Computed values

[r2SCAN+rVV10, from the optical spectrum] orthorhombic Ca3 Se4 Y1 (Cmmm, No. 65): intraband plasma energy ħω_p = 3.39 eV
[Meep, on r2SCAN with the gap of G0W0@r2SCAN] monoclinic Cd1 Mg2 Se3 (Cc, No. 9), gap: G0W0, wavelength: 193, period: 100, width: 30, height: 150: wire-grid polarization extinction ratio (PER) at 193 nm = 41.4 dB, optical transmittance of the wire grid at a wavelength of 193 nm = 18 %